Formula; Space group; Case; Functional; Remark; Result
ordered InGa0.5Al0.5O3; Cm; -; PBEsol; without LO-TO splitting; highest Γ-point phonon frequency 741 cm-1
LiLuNiGe; F-43m; -; PBEsol+DMFT; -; "maximum long-time d-shell magnetic moment in the paramagnetic phase 0.032 Bohr magnetons; highest instantaneous on-site magnetic moment of the d electrons 0.987 Bohr magnetons"
HfCo2Al; P4/mmm; -; MACE-MPA-0 (machine-learned potential); -; "single-crystal elastic constant C44 95.79 GPa; isotropic Poisson ratio (VRH) 0.301; longitudinal wave velocity of the polycrystalline aggregate 5.343 km/s; polycrystalline transverse sound velocity 2.849 km/s; Debye temperature (elastic) 397.0 K"
MgAuCl3; R-3; same cell size and shape as MgAgCl3; HSE06; -; computed bandgap energy 3.7 eV
CrCoPt2; P4/mmm; biaxially strained by +4.5% in the (001) plane, cell otherwise fixed; MGGAC; doubtful; ⟨vF⟩ 2.697 10⁵ m/s
Mn2CuAu3; Cmmm; -; mTASK; -; "DOS within ~0.4 eV of EF 0.299 states/eV per atom; maximum local spin moment 4.430 Bohr magnetons"
Ga2Al4Sb3As3; P3m1; -; PBEsol; -; "theoretical density 4.489 g/cm3; mean nearest-neighbor separation 2.522 angstrom; lattice parameter a 4.165 angstrom; unit cell dimension c 20.62 angstrom; mean distance d_avg of the 4 nearest atoms from the Sb site 2.617 angstrom"
LaPd4Zn; Cmmm; -; r2SCAN; -; mean atomic volume 18 Å³/atom
hexagonal InGaO3; P63/mmc; -; SOGGA; -; ΔHf -1.8 eV atom⁻¹
Sn7Se5Te2; R-3m; shear strain of +2.25% between the [0001] and [1-100] directions; r2SCAN; -; "mean nearest-neighbor separation 3.031 angstrom; shortest Te–neighbor distance in the first coordination shell 3.138 angstrom; longest center-to-vertex distance in the Te coordination polyhedron 3.183 angstrom"
ordered Hf0.75Zr0.25Se2; R-3m; -; BEEF-vdW; doubtful: it includes the strain energy of another functional's geometry; ΔHf -1.3 eV atom⁻¹
Na2PdS2; Cmc21; -; PBE0; -; computed lowest direct band-gap energy E_dir 3.306 eV
ordered MgTe0.2Se0.8; Immm; -; vdW-DF; -; reciprocal of the direction-averaged inverse hole effective mass 0.449 m₀
ZnGeS3; R-3; -; HSE06; -; computed bandgap energy 2.0 eV
Mg2Hf2Ti; I4/mmm; -; PET-OMat-S (machine-learned potential); -; lowest ω_opt(Γ) (< 0 if imaginary) 72.43 cm-1
ordered Si0.5Ge0.5; P3m1; -; revTPSS; -; reciprocal of the direction-averaged inverse hole effective mass 0.169 m₀